Crystal	System	Theory	Remark	Result
β-Si3N4(0001) with 6.0 NH2 and 6.0 NH per nm²	etch step (*N)2(*NH)Si(NH2) + HF(g) + H2O(g) → (*N)(*NH)SiF(NH2) + *NH + H2O(g) (HF breaking the Si-N back bond (to *N), with H2O as the proton's relay), 1.50 nm² cell	transition-state theory on HSE06-D3(BJ)//r2SCAN+rVV10	r2SCAN+rVV10 missed its lab check on barriers	log10 of the rate constant of crossing the barrier in s⁻¹ (from the adsorbed state, 25 °C) -28.8; log10 of the rate constant of crossing the barrier in s⁻¹ (from the adsorbed state, 250 °C) -11.0; log10 of the rate constant of crossing the barrier in s⁻¹ (from the adsorbed state, 600 °C) -1.5
α-cristobalite SiO2(101) slab with 4.9 single Si–OH groups per square nanometer of surface	reaction O-Ti(OtBu)3* + H2O → O-Ti(OH)(OtBu)2* + tBuOH (co-reactant's ligand exchange; following O-H* + Ti(OtBu)4 → O-Ti(OtBu)3* + tBuOH; the grafted Ti is bonded to one O of the surface), lateral cell size 1.63 nm²	transition-state theory on rev-vdW-DF2//r2SCAN+rVV10	r2SCAN+rVV10 missed its lab check on barriers; a higher saddle may lie on the way; the products lie above the transition state	log10 of the rate constant of crossing the barrier in s⁻¹ (from the adsorbed state, 300 °C) 7.5; log10 of the rate constant of crossing the barrier in s⁻¹ (from the adsorbed state, 400 °C) 8.2
rebonded SB-stepped Si(001)-2×1 surface (otherwise bare)	reaction CH3* + H* → CH4(g) (recombinative desorption) at the two atoms of the upper terrace's last dimer (Si-CH3 and Si-H), lateral cell area of 4.73 nm²	transition-state theory on HSE06-D3(BJ)//r2SCAN+rVV10	r2SCAN+rVV10 missed its lab check on barriers; the steps were kept buckled, though a level form with spins is lower in some methods	log10 of the rate constant of crossing the barrier in s⁻¹ (400 °C) -7.2; log10 of the rate constant of crossing the barrier in s⁻¹ (600 °C) -2.5; log10 of the rate constant of crossing the barrier in s⁻¹ (800 °C) 0.5; log10 of the rate constant of crossing the barrier in s⁻¹ (1000 °C) 2.6